DFT results

Calculations on an O atom (bonded to 3 Ga; 3.84 Å from the defect) at interstitial H (charge -1; as H on metal; nearest metals In at 1.7 Å, Zn at 2.5 Å, Ga at 2.7 Å, Ga at 2.7 Å and Ga at 3.6 Å) in a-InGaZnO$_{4}$ obtained at a quenching rate of 3 K ps⁻¹ with HSE06 on r2SCAN geometries (remark: such values missed their lab check; a learned potential made the glass; usually not the lowest form at this charge; includes a lasting rearrangement of the glass) yield a ¹⁷O quadrupole coupling constant (C_Q) of 3.50 MHz.